| formula | space group | case | method | remark | result |
|---|---|---|---|---|---|
| trigonal Cd2 Hg1 S2 Se1 | No. 156 | -1.6% equibiaxial strain in (0001) | LAK | - | ΔE vs. the undeformed cell 4.244 meV atom⁻¹; average in-plane stress (σxx + σyy)/2 (tensile > 0) -1.467 GPa |
| rhombohedral Ga1 In1 N5 Sc3 | No. 160 | - | revTPSS | - | electron effective mass m* 0.51 mₑ |
| cubic Li1 Pt2 Ti1 | No. 225 | - | DFT (PBE) | - | average DOS within approximately ±0.2 eV of the Fermi level 0.681 states/eV per atom; avg. Fermi velocity vF 5.278 10⁵ m/s |
| trigonal La5 O9 Y1 | No. 156 | -2.4% equibiaxial strain in (0001) | MACE-MPA-0+D3(BJ) (machine-learned potential) | - | ΔE vs. the undeformed cell 13.12 meV atom⁻¹; average in-plane stress (σxx + σyy)/2 (tensile > 0) -5.770 GPa |
| HfTi2NiSi4 | Pm | - | LAK | - | calculated energy band gap 0.00 eV |
| trigonal Al6 As1 P5 | No. 156 | +2% equibiaxial strain in (0001) | DFT (LDA) | - | average volume per atom 21.0 A^3/atom |
| cubic In3 La1 | No. 221 | - | DFT (PBE) | doubtful | avg. Fermi velocity vF 6.122 10⁵ m/s |
| rhombohedral Au1 Fe1 | No. 166 | - | DFT (PBEsol) | - | magnetization M 1.44 μ_B/atom |